{"formula": "hydroxylated α-cristobalite SiO₂(101) (single silanols, 4.9 OH/nm²)", "case": "band of the antisymmetric Si-O stretch of O bonded to Mg and two Si (mixed with the bend of OH bonded to Si; 2 modes per cell) at the reacting site before the step Mg-O-H* + HfCl4 → Mg-O-HfCl3* + HCl (earlier: MgCp2 binds at O-H and loses Cp as CpH, then H2O replaces the grafted group's Cp with OH, releasing CpH), 1.6 nm² supercell", "xc": "rev-vdW-DF2", "remark": "not checked against measurements; other bonds also changed, which the equation doesn't show", "IIR per cell (E ⊥ surface) [km/mol]": 45}